With DFT-LDA, we obtain for LaScO₃ (C2/m) (external pressure of 12 GPa) a reciprocal of the direction-averaged inverse hole effective mass of 2.242 m_e.
With PBE+D3(BJ), we obtain for InGaS2 (R3m) a reciprocal of the direction-averaged inverse hole effective mass of 0.309 m_e, a G_VRH of 19.78 GPa, a modulus of elasticity (Hill average) of 49.12 GPa, a single-crystal elastic constant C11 of 90.21 GPa and a single-crystal elastic constant C12 of 25.97 GPa.